Calculated properties

* Na6OTe2 [P-3m1], (10-10) surface, 5.9 Å film: MS0 E_vac − E_VBM 4.67 eV
* Sn3Br2I4 [P-3m1]: rVV10 B0 18 GPa
* Pt2B(010) surface [Pnnm], 13.9 Å slab: r²SCAN calculated band gap 0.00 eV
* 1T-NbS2, carbon replacing sulfur, x_C = 2.78%: optB88-vdW (remark: doubtful: the cells may differ in a second way, such as a distortion that only some of them made, so their differences needn't come from the stated change) mean density of states in a window of roughly ±0.4 eV centred on EF 0.484 states/eV per atom
* LaAlO3(010) surface [C2/c], 9.8 Å slab: PBEsol+D3 surface energy per unit area 1.41 J m-2
* Sr2YScAu4Zn4 [C2/m]: GGA-PBEsol mass per unit volume 8.714 g cm⁻³, average nearest-neighbor distance ⟨dNN⟩ 2.775 angstrom, lattice parameter along the a axis 16.67 angstrom, lattice parameter b 4.493 angstrom, c-axis lattice parameter 7.817 angstrom, conventional unit cell angle β 117.8 degrees
* CaYPd5Si2 [P4/mmm], neutral interstitial palladium, 36-atom supercell: MS1 mean density of states in a window of roughly ±0.4 eV centred on EF 0.410 states/eV per atom
* ZrNi5Al4 [P4/mmm]: r2SCAN+rVV10 volume 12.5 Å^3/atom
* UO2F2, isolated sheet: HISS E_vac − E_VBM 11.32 eV
* Sr2Ca(110) surface [I4/mmm], 11.6 Å slab: GGA-PBEsol surface energy per unit area 0.41 J m-2
* Sc5Pd4Si6 [C2/m], magnesium replacing scandium (12-fold site), 1 out of 10: PET-OMat-S (machine-learned potential) substitution energy 1.48 eV
* Cd4Zn3S7 [Imm2]: GGA-PBEsol ΔHf -0.71 eV atom⁻¹